We ran rev-vdW-DF2 on the band of the O-H stretch of OH bonded to two La (one mode per cell) at the reacting site after the step O-H* + HfCl4 → O-HfCl3* + HCl on hydroxylated hexagonal La2O3(0001) with 10.0 × 10¹⁴ OH per cm² (1.2 nm² supercell) (remark: not checked against measurements; one of several forms of this termination; the product may have lower forms) and found that its infrared intensity (per cell, field normal to the surface) is 6.3 km/mol.
We ran PBEsol on the band of the O-H stretch of OH bonded to Hf and Si (one mode per cell) at the reacting site after the step O-HfBr3* + H2O → O-HfBr2(OH)* + HBr (earlier: HfBr4 binds at O-H and loses Br as HBr) on SiO2(101) (α-cristobalite, 4.9 single silanols/nm²) (1.6 nm² supercell) (remark: not checked against measurements; the product may have lower forms; rough, from few k-points) and found that its infrared intensity (per cell, summed over both in-plane directions) is 160 km/mol.
We ran PBEsol on the band of the O-H stretch of hydrogen-bonded OH bonded to two Hf (one mode per cell) at the reacting site before the step O-HfCl3* + H2O → O-HfCl2(OH)* + HCl (earlier: HfCl4 binds at O-H and loses Cl as HCl) on amorphous HfO2 with a surface OH density of 6.7 nm⁻² (1.2 nm² supercell) (remark: not checked against measurements; one small patch, and a learned potential made the glass; rough, from few k-points) and found that its infrared intensity (per cell, summed over both in-plane directions) is 1300 km/mol.
When the band of the torsion of CH3 bonded to C (one mode per cell) at the reacting site after the step N-H* + Mo(NtBu)2(NMe2)2 → N-Mo(NtBu)2(NMe2)* + HNMe2 on β-Si3N4(0001) with surface densities of 6.0 nm⁻² for NH2 and 6.0 nm⁻² for NH (1.5 nm² supercell) is calculated with PBEsol (remark: not checked against measurements; the product may have lower forms), the infrared intensity (per cell, field normal to the surface) is 0.0 km/mol.
When the band of the antisymmetric C-H stretch of CH3 bonded to Si (3 modes per cell) at the reacting site after the step SiMe3* → SiMe2* + Me* (earlier: SiMe3(NMe2) dissociates at its bond to NMe2) on bare ruthenium (0001) substrate (1.0 nm² supercell) is calculated with r2SCAN+rVV10 (remark: not checked against measurements; the product may have lower forms), the infrared intensity (per cell, field normal to the surface) is 1.9 km/mol.
We ran rev-vdW-DF2 on the band of the wag of GeH2 bonded to two Ge (mixed with the bend of SiH bonded to Ge and two Si; one mode per cell) at the reacting site after the step Ge2H6(g) → Ge2H5* + H* (at the two atoms of one dimer (bare Si and bare Ge)) on otherwise H-covered Si(001)-2×1 (2.4 nm² cell) (remark: not checked against measurements; the product may have lower forms) and found that its infrared intensity (per cell, field normal to the surface) is 21 km/mol.
We ran PBEsol on the band of the symmetric C-H stretch of CH3 bonded to Al (5 modes per cell) at the reacting site after the step O-SiMe3* + Al2Me6 → O-Al2Me5* + SiMe4 (earlier: SiMe3(NMe2) binds at O-H and loses NMe2 as HNMe2) on hydroxylated α-Al2O3(0001) slab bearing 15.3 bridging OH per square nanometer of surface (1.4 nm² supercell) (remark: not checked against measurements; the product may have lower forms) and found that its infrared intensity (per cell, field normal to the surface) is 13 km/mol.
When the band of the rock of CH3 bonded to Si (the 3rd highest in wavenumber of 3 such; one mode per cell) at the reacting site after the step SiMe3(NMe2) → SiMe3* + NMe2* on bare copper (111) substrate (0.9 nm² supercell) is calculated with PBEsol (remark: not checked against measurements; the product may have lower forms), the infrared intensity (per cell, field normal to the surface) is 0.0 km/mol.
We ran rev-vdW-DF2 on the band of the C-H stretch of CH3 bonded to N (the higher in wavenumber of 2 such; 2 modes per cell) at the reacting site after the step SiMe3* → SiMe2* + Me* (earlier: SiMe3(NMe2) dissociates at its bond to NMe2) on bare iridium (111) substrate (1.0 nm² supercell) (remark: not checked against measurements; the product may have lower forms) and found that its infrared intensity (per cell, field normal to the surface) is 24 km/mol.
We ran PBEsol on the band of the antisymmetric Si-C stretch of CH3 bonded to Si (one mode per cell) at the reacting site after the step SiMe3* → SiMe2* + Me* (earlier: SiMe3(NMe2) dissociates at its bond to NMe2) on bare aluminum (111) substrate (1.1 nm² supercell) (remark: not checked against measurements; the product may have lower forms) and found that its infrared intensity (per cell, field normal to the surface) is 0.1 km/mol.
We ran PBEsol on the band of the Al-O stretch of O bonded to Al and Mo (mixed with the Mo-O stretch of O bonded to Al and Mo; one mode per cell) at the reacting site after the step MoO2Cl2 → MoO2Cl* + Cl* on bare AlN(10-10) (0.9 nm² cell) (remark: not checked against measurements; the product may have lower forms; rough, from few k-points) and found that its infrared intensity (per cell, summed over both in-plane directions) is 2.0 km/mol.
When the band of the rock of NH2 bonded to Mo and N (mixed with the twist of NH2 bonded to Mo and N; bend of NH bonded to two Mo and N; one mode per cell) at the reacting site after the step N2H4 → NHNH2* + H* (N2H4 dissociates at a bond to H) on Mo(110) with a (2×1) half-layer of O in threefold hollows (1.1 nm² supercell) is calculated with rev-vdW-DF2 (remark: not checked against measurements; the product may have lower forms), the infrared intensity (per cell, field normal to the surface) is 0.0 km/mol.